formula; symmetry; system; functional; maximum local spin moment [μ_B]
CaMnF4; I4/mcm, #140; (001)-plane biaxial strain: -2.4%; DFT-r2SCAN; 4.230